DFT results

## Sm₂Fe₄Co₁₃ (No. 160)
r2SCAN, for the best-conducting or the mean polarisation results
ħω_p of the lowest plasmon (most conductive polarisation or polarisation average): 8.87 eV

## CaNb₂O₆ (No. 7)
r2SCAN+U results
enthalpy of formation: -3.2 eV/atom
expt.: CaNb2O6 (Pbcn): formation enthalpy = -2675.2 kJ/mol (298 K)

## γ-Mg₂SiO₄
a fit to the RPA's screening (on r2SCAN's bands) results
inverse screening length μ: 1.50 Å⁻¹

## Sr₃TaSb₃O (No. 62)
perturbation theory (r2SCAN) results
electronic contribution to the dielectric constant as entered in AMSET: 8.0

## Co2P-type MnFeP
DFT-r2SCAN results
hyperbolic bandwidth: 0.00 eV
C* value in CIELAB colour space: 2
CIE 1976 lightness (L*): 78.8
CIELAB a*: -1
b*: 2
minimum plasma frequency over polarization directions: 1.43 eV

## Nd₂Rh₂Pd₄B(101) surface (No. 123)
DFT-r2SCAN results
surface formation energy: 1.7 J/m2

## CaAs2P (P-1)
DFT-HSE06 results
theoretical direct band gap: 0.19 eV
theoretical energy gap including spin-orbit interaction: 0.19 eV

## Ti₃GaC₄ (No. 221)
DFT-PBEsol results
enthalpy of formation: -0.3 eV/atom

## Pb₂Ti₃O₈ (No. 12), gap: HSE06, wavelength: 589, thickness: 500
r2SCAN with spin-orbit coupling, by independent particles and with the shift to HSE06's gap, where absorption reaches 1 per μm results
remark: by direct transitions alone, 0.73 eV above the indirect gap
optical absorption edge (taken at α = 1 μm⁻¹, SOC included): 3.59 eV

## ordered ZnTe₀.₂₅S₀.₇₅ (No. 160)
an optimally tuned hybrid (PBE-based, with a spin-orbit correction) results
theoretical energy difference ΔEg between the smallest direct and fundamental band gaps using the optimally tuned (OT) hybrid: 0.00 eV

## Tl₂Cu₂ZrTe₄ (No. 21)
Boltzmann equation in r2SCAN+rVV10 results
fraction of the phonon thermal conductivity carried by interband tunneling at 300 K (r2SCAN BTE): 25.39 %
ratio of largest to smallest principal lattice thermal conductivity at 300 K from the phonon Boltzmann equation at the r²SCAN level: 1.90
smallest principal value of the lattice thermal conductivity tensor at 300 K from the Boltzmann transport equation with r²SCAN: 0.20 W/mK
r2SCAN BTE mode-averaged phonon linewidth normalized by frequency at 300 K: 6.36 %
isotropic average of the lattice thermal conductivity tensor at 300 K (Boltzmann transport, r2SCAN meta-GGA): 0.31 W/mK

## ZnMnAl₄Se₈ (No. 81)
DFT-HSE06 results
theoretical direct band gap: 3.31 eV
theoretical energy gap including spin-orbit interaction: 3.24 eV